| Formula | Space group | Case | Functional | Remark | Result | experimental value |
|---|---|---|---|---|---|---|
| monoclinic Mg$_5$Zn$_2$O$_7$ | C2/m | neutral magnesium vacancy (VMg) (site 3 of 3), simulation box of 42 atoms | revTPSS | doubtful | net spin moment of the cell 2 μB | - |
| trigonal Cs$_2$NaCl$_3$ | P-3m1 | neutral chlorine vacancy (VCl) (3-fold site), 24 atoms per supercell, pure elements as reference | DFT (LDA) | doubtful: it includes the strain energy of another functional's geometry | defect formation energy 4.52 eV | - |
| Mg5CdPb6O12 | I4mm | - | DFT-PBE | - | hole mass (harmonic mean over directions) 1.090 m_e | - |
| TaNb2Ru9 | P-3m1 | - | PW91 | doubtful: it includes the strain energy of another functional's geometry | energy of formation -0.14 eV per atom | - |
| TiP-type ZrAs | P63/mmc | neutral Zr vacancy, 32-atom cell | DFT-PBE | - | mean outward shift of the defect site's first shell of neighbours -0.082 Å; largest shift of a host atom 0.138 Å | - |
| orthorhombic PtPdGe$_2$ | Pmn2$_1$ | (010) surface plane, t$_{film}$ = 5.7 Å | DFT (LDA) | doubtful: it includes the strain energy of another functional's geometry | surface energy 1.67 J/m² | - |
| Au4Ag | R-3m | - | MACE-MPA-0 (machine-learned potential) | - | shear modulus (Hill average) 21.86 GPa; Young's modulus (Hill average) 61.89 GPa; elastic constant C11 158.2 GPa; elastic constant C12 108.2 GPa; elastic constant C13 100.5 GPa; elastic constant C33 164.8 GPa | - |
| Be2YNbSi2 | P-3m1 | neutral Be-on-Si antisite, under +2% of biaxial strain in the (0001) plane (on the ordered crystal's own axes), 24-atom cell, from the pure elements | DFT-PBE | doubtful: it includes the strain energy of another functional's geometry | defect formation energy 1.11 eV | - |
| NbW2CrP2 | P4mm | Ti substituting for Nb, 1 in 4 | DFT (r2SCAN) | doubtful: it includes the strain energy of another functional's geometry | substitution energy -0.48 eV | - |
| monoclinic Mg$_2$ZnCdSn$_4$O$_{12}$ | Pm | - | SevenNet-0 (machine-learned potential) | doubtful: the cell and its end members may not have kept one structure | energy of mixing from MgZnSn2O6 and MgCdSn2O6 in the Pmc21 structure 2.380 meV/atom | - |
| rhombohedral Rh$_2$S$_3$ | R-3c | - | PET-OMAD-S+D3(BJ) (machine-learned potential) | - | energy of formation -0.69 eV per atom | Rh2S3 (Pbcn): formation enthalpy = -262.47 kJ/mol (298 K) |
| Tl3SbS3 | R3m | - | DFT-PBE | - | calculated band gap 1.58 eV | band gap = 1.48 eV (direct) |